formula, space group, system, method, remark, result, experiment
Mg2ZnO3, Cmc21, -, r²SCAN, -, crystal density 3.800 g cm⁻³; ⟨dNN⟩ 1.965 angstrom; a-axis lattice constant 9.781 angstrom; unit-cell edge length b 5.644 angstrom; unit cell dimension c 5.129 angstrom; average bond length from Zn to its 4 closest atoms 1.986 angstrom, -
ZrPd2P2, P-3m1, -, PET-OMat-S (machine-learned potential), -, G_VRH 52.77 GPa; Young's modulus (Voigt–Reuss–Hill average) 140.9 GPa; c11 212.6 GPa; c12 111.9 GPa; c13 109.0 GPa; c33 197.9 GPa, -
Cu7Ge, Fm-3m, "[110], [001] shear strain component = +2.25%", GFN1-xTB (tight binding), -, strain energy Es 0.657 meV/atom; tangential stress 0.596 GPa, -
Ta2Si, I4/mcm, +2.4% uniaxial strain parallel to [100], HISS, -, calculated energy gap 0.00 eV, "unstrained Ta2Si (I4/mcm): band gap = 0 eV (metallic, no gap)"
V4Ga2CN, P-3m1, -, GGA-PBEsol, -, E_f -0.75 eV/atom, -
CdCu6Si, P-6m2, -, r²SCAN, -, electronic density of states near the Fermi level (within about 0.2 eV) 0.299 states/eV per atom, -
SnGeSi6, P-42m, -2.4% biaxial strain in the (001) plane, PET-OMAD-S (machine-learned potential), without LO-TO splitting, highest optical phonon frequency at Γ 478 1/cm, -
In6BiPt3, Cm, -, r²SCAN, -, electronic density of states near the Fermi level (within about 0.4 eV) 0.334 states/eV per atom; highest Γ-point phonon frequency of the simulation cell 207.0 1/cm, -